At the strained cells' stresses (r²SCAN) level, ScSe2 (space group C2/m) shows a longitudinal modulus used as AMSET input of 82 GPa.

According to r²SCAN+rVV10, tetragonal LiAl2AsSe2 (space group I-4m2, No. 119) has a bulk modulus B of 52 GPa.